Simulation summary

tetragonal ordered Ba2Mg0.5Zn0.5 (space group P4/mmm, No. 123) by HSE06 → D(E) averaged from about 0.2 eV below to about 0.2 eV above EF 0.944 states/eV per atom, isotropic shear modulus μ (Hill approximation) 9.45 GPa, Hill-averaged Young's modulus 22.80 GPa, elastic constant C11 28.96 GPa, elastic constant C12 4.44 GPa, elastic constant C13 7.30 GPa
orthorhombic Hf3N4Ta (space group Pmm2, No. 25), +0.75% uniaxial strain parallel to [100] by rev-vdW-DF2 → D(E) averaged from about 0.2 eV below to about 0.2 eV above EF 0.313 states/eV per atom